Within r2SCAN meta-GGA, Hg₂SSe [Pmmn, No. 59] (in the Cd₂SSe lattice) is found to have an average distance from each atom to its closest neighbor of 2.744 Å and an average distance from the Hg site to its 6 nearest neighbors of 2.789 Å.
Within r2SCAN meta-GGA, AsLaNNi₂ [Cmcm, No. 63] (under +3% shear between [001] and [010]) is found to have an average distance from each atom to its closest neighbor of 2.158 Å, a distance from nickel to the closest atom in its first coordination shell of 1.954 Å and a distance from Ni to its farthest first-shell neighbor of 1.957 Å.
CoHfNiSi₃ [R3m, No. 160] (+1.5% equibiaxial strain in (0001), other strain components zero) was studied in r2SCAN meta-GGA, where its average distance from each atom to its closest neighbor equals 2.366 Å, its distance from cobalt to the closest atom in its first coordination shell equals 2.352 Å and its distance from Co to its farthest first-shell neighbor equals 2.553 Å.
STeY [Cm, No. 8] (in the YSeS lattice) was studied in HSE06 hybrid DFT, where its average distance from each atom to its closest neighbor equals 2.624 Å and its mean first-shell distance ⟨R⟩ for the Te site equals 2.742 Å.
Cs₃H₄KPd₂ [Amm2, No. 38] (in the Cs₃RbPd₂H₄ lattice) was studied in DFT (PBEsol), where its average distance from each atom to its closest neighbor equals 2.234 Å and its average distance from the K site to its 5 nearest neighbors equals 3.096 Å.
Within r2SCAN meta-GGA, Zr2PtNiSi4 [Pm] (+3% biaxial strain in the (100) plane, other dimensions held) is found to have an average distance from each atom to its closest neighbor of 2.532 Å, a distance from nickel to the closest atom in its first coordination shell of 2.406 Å and a distance from Ni to its farthest first-shell neighbor of 2.566 Å.
Within DFT (PBEsol), NpSi₃ [P4/mmm, No. 123] (+2.4% equibiaxial strain in (001), other strain components zero) is found to have an average distance from each atom to its closest neighbor of 2.826 Å, a distance from neptunium to the closest atom in its first coordination shell of 2.826 Å and a distance from Np to its farthest first-shell neighbor of 2.878 Å.
Within r2SCAN meta-GGA, CoCu₃Ti₄ [I4mm, No. 107] (+1.6% equibiaxial strain in (001), other strain components zero) is found to have an average distance from each atom to its closest neighbor of 2.550 Å, a distance from cobalt to the closest atom in its first coordination shell of 2.521 Å and a distance from Co to its farthest first-shell neighbor of 3.103 Å.
Within r2SCAN meta-GGA, ZrTaBSn [P3m1] (on the lattice of ZrTaCSn) is found to have an average distance from each atom to its closest neighbor of 2.446 Å and an average distance from the B site to its 6 nearest neighbors of 2.283 Å.
Within r2SCAN meta-GGA, NiAl₃ (nickel trialuminide) [P6₃/mmc, No. 194] (in the IrAl₃ lattice) is found to have an average distance from each atom to its closest neighbor of 2.492 Å and an average distance from the Ni site to its 11 nearest neighbors of 2.663 Å.
C₂SiTi [P6₃mc, No. 186] (under +1.2% shear between [0001] and [112̄0]) was studied in DFT (PBEsol), where its average distance from each atom to its closest neighbor equals 1.913 Å, its distance from titanium to the closest atom in its first coordination shell equals 1.965 Å and its distance from Ti to its farthest first-shell neighbor equals 2.103 Å.
Ga₅IrLa [P4/mmm, No. 123] (in the LaCoGa₅ lattice) was studied in r2SCAN meta-GGA, where its average distance from each atom to its closest neighbor equals 2.676 Å and its average distance from the Ir site to its 8 nearest neighbors equals 2.530 Å.
Mo₇Nb [P4/mmm, No. 123] (under +2.4% shear between [100] and [001]) was studied in r2SCAN meta-GGA, where its average distance from each atom to its closest neighbor equals 2.711 Å, its distance from niobium to the closest atom in its first coordination shell equals 2.724 Å and its distance from Nb to its farthest first-shell neighbor equals 2.787 Å.
Within HSE06 hybrid DFT, B₂O₆PbSr [R3̄, No. 148] (+3% equibiaxial strain in (0001), other strain components zero) is found to have an average distance from each atom to its closest neighbor of 1.591 Å, a distance from oxygen to the closest atom in its first coordination shell of 1.386 Å and a distance from O to its farthest first-shell neighbor of 1.386 Å.
ScTi2In3 [Cmmm] (on the lattice of ScZr2In3) was studied in r2SCAN meta-GGA, where its average distance from each atom to its closest neighbor equals 3.062 Å and its average distance from the Ti site to its 12 nearest neighbors equals 3.132 Å.
Within r2SCAN meta-GGA, CGeSi₅Sn [P222, No. 16] (uniaxial [001] strain of +3%, laterally clamped) is found to have an average distance from each atom to its closest neighbor of 2.198 Å, a distance from silicon to the closest atom in its first coordination shell of 2.049 Å and a distance from Si to its farthest first-shell neighbor of 2.382 Å.